First-principles data

Formula, System, Method, Transition-state interatomic distance of the Sn–Sn bond made in the reaction [Å], Transition-state interatomic distance of the H–H bond made in the reaction [Å], "R(Sn-H) in the transition-state geometry, shorter of the two bonds broken [Å]", "Transition-state interatomic distance of the Sn–H bond broken in the reaction, larger of two values [Å]", Lower bound on ν_imag at the transition state [cm^-1]
H-passivated Ge(001)-(2×1), "reaction SnH4(g) + H* → SnH3* + H2(g) (exchange with a surface group; the two bonds swap partners) at a surface Sn atom next to Ge, surface cell area 2.56 nm²", r2SCAN+rVV10, 3.94, 0.85, 2.12, 2.31, 288